DFT results

Compound, Space group, Case, Functional, Result
Ga₂AsBi, #122, at 3 GPa, HSE06 hybrid DFT, theoretical minimum direct energy gap 0.272 eV
LaCuAl4Ge2, R-3m, -, BEEF-vdW, formation energy from the elements -0.34 eV atom⁻¹